Calculated properties

| Compound | Case | Functional | Remark | Result |
|---|---|---|---|---|
| gaseous GeF(hmds) | name: (bis(trimethylsilyl)amido)fluorogermanium | ωB97M-V//ωB97X-D3(BJ) | - | ΔE_relax (cation, neutral geometry → cation geometry) -0.75 eV; energy change of the anion on relaxation from the neutral geometry -0.40 eV |
| gaseous GaCl2(iPr-amd) | name: dichloro(N,N'-diisopropylacetamidinato)gallium | ωB97M-V//ωB97X-D3(BJ) | - | ΔE_relax (cation, neutral geometry → cation geometry) -0.30 eV |
| gaseous BMe2(NiPr2) | name: (diisopropylamino)dimethylborane | ωB97M-V//ωB97X-D3(BJ) | - | ΔE_relax (cation, neutral geometry → cation geometry) -0.66 eV |
| gaseous Ge(OH)(iPr-amd) | name: (N,N'-diisopropylacetamidinato)(hydroxo)germanium | ωB97M-V//ωB97X-D3(BJ) | - | ΔE_relax (cation, neutral geometry → cation geometry) -0.52 eV |
| gaseous ScH(tBu)2 | name: bis(tert-butyl)hydridoscandium | ωB97M-V//ωB97X-D3(BJ) | - | ΔE_relax (cation, neutral geometry → cation geometry) -0.75 eV |
| gaseous Ti(CF3)4 | name: tetrakis(trifluoromethyl)titanium | ωB97M-V//ωB97X-D3(BJ) | DFT may falsely share the charge between the ion's pieces | E_cation(relaxed, weakly bound fragments) − E_cation(neutral geometry) -7.67 eV |
| gaseous Cu(nacnac)(N2) | name: (N,N'-dimethyl-2,4-pentanediiminato)(dinitrogen)copper | ωB97M-V//ωB97X-D3(BJ) | - | ΔE_relax (cation, neutral geometry → cation geometry) -0.10 eV |
| gaseous MnCp(C2H4)(CO)2 | name: dicarbonyl(cyclopentadienyl)(ethylene)manganese | ωB97M-V//ωB97X-D3(BJ) | - | ΔE_relax (cation, neutral geometry → cation geometry) -0.58 eV |
| gaseous Ga(NH2)(NHtBu)2 | name: amidobis(tert-butylamido)gallium | ωB97M-V//ωB97X-D3(BJ) | - | ΔE_relax (cation, neutral geometry → cation geometry) -0.46 eV |
| gaseous CrO2(OH)(OiPr) | name: hydroxo(isopropoxo)dioxochromium | ωB97M-V//ωB97X-D3(BJ) | the ion is at best metastable | ΔE_relax (cation, neutral geometry → cation geometry) -0.73 eV |
| gaseous PH(NEt2)2 | name: bis(diethylamino)phosphine | ωB97M-V//ωB97X-D3(BJ) | - | ΔE_relax (cation, neutral geometry → cation geometry) -0.77 eV |
| gaseous CoCp(chd) | name: (1,3-cyclohexadiene)(cyclopentadienyl)cobalt | ωB97M-V//ωB97X-D3(BJ) | - | ΔE_relax (cation, neutral geometry → cation geometry) -0.45 eV |